Calculations on W substituting for Hf in o-hafnium dioxide (Pca2$_1$) (charge -3, spin 1/2, about C1 symmetry, nucleus: Hf with 7 O at 2.04 to 2.51 Å, 2.94 Å from the atom with the most spin) with DD-PBE0 on HSE06 geometries (remark: hardly checked against measurements for such a metal; the electron may be partly the host's own; the isotropic part lacks core polarization) yield an isotropic hyperfine coupling constant of ¹⁷⁷Hf of -11.8 MHz and a dipolar ¹⁷⁷Hf hyperfine coupling constant T (A∥ = a$_{iso}$ + 2T) of 0.78 MHz.